DFT results

In₂Zn₂YLa in P3̄m1, (112̄0)-oriented surface, t_film = 7.0 Å; r2SCAN meta-GGA; nearest-neighbor distance averaged over all atoms 2.868 angstrom; geometric slab thickness excluding atomic radii 5.003 angstrom; shortest nearest-neighbor distance 2.717 angstrom
Pd₇Fe₅ in C2/m; DFT-LDA; magnetic moment 1.41 μ_B/atom
NaGeBiTe₃ in P3m1, neutral native Ge interstitial, 24-site supercell, all Δμ = 0 relative to the elemental phases; DFT (PBEsol) (remark: doubtful); E_f 2.22 eV
ZnCsAs in C2/m, (010)-oriented surface, t_film = 8.3 Å; HSE12s; electron affinity χ 1.43 eV
CaCoSi in P4/nmm, (100) surface, 13.5 Å film; DFT-LDA; average DOS within approximately ±0.2 eV of the Fermi level 0.769 states/eV per atom
TaGe₂ in P6₂22, (0001)-oriented surface, t_film = 6.7 Å; SevenNet-0 (machine-learned potential); surface formation energy 1.17 J m-2
hexagonal HoH₃O₃; PBEsol+SOC (remark: doubtful); maximum atom-resolved spin moment 3.753 μ_B; largest orbital moment magnitude on any atom 4.108 μ_B
FeSc₂Mg in P4/mmm, (110)-oriented surface, t_film = 4.4 Å; HSEsol (remark: doubtful: it includes the strain energy of another functional's geometry); surface formation energy 1.12 J m-2
InNb₂Ti₂ in C2/m, (110)-oriented surface, t_film = 12.7 Å; HSE12s; average DOS within approximately ±0.2 eV of the Fermi level 1.011 states/eV per atom
Ag₃Pd₂Ni₃ in C2; r2SCAN meta-GGA (remark: doubtful: it includes the strain energy of another functional's geometry); ΔH_mix relative to Pd₅Ag₃ (Fmmm) and Ni₅Ag₃ (Fmmm) 16.49 meV atom⁻¹
TaPt2Al5 in Fmmm; HSE06 hybrid DFT; cell volume per atom 15.3 A^3/atom
ZnCu₂O₃ in Pmmn, (100)-oriented surface, t_film = 3.9 Å; vdW-DF3-opt2 (remark: doubtful: it includes the strain energy of another functional's geometry); surface formation energy 1.06 J m-2
BeAg2SnS4 in I-42m, (100) surface, 7.9 Å film; r2SCAN meta-GGA; surface formation energy 0.78 J m-2
PbSn₅O₈ in P1̄; r2SCAN+rVV10; theoretical Eg 1.47 eV
In₃BN₄ in P4̄3m, neutral H interstitial, 64-site supercell, all Δμ = 0 relative to the elemental phases; r2SCAN meta-GGA; E_f -0.54 eV
WAlO4 in Cmmm, Sc substituting for W, 1 in 4; DFT-LDA (remark: doubtful: the average over energy may be far from the value at the Fermi level itself, and can even change the other way); average DOS within approximately ±0.4 eV of the Fermi level 0.126 states/eV per atom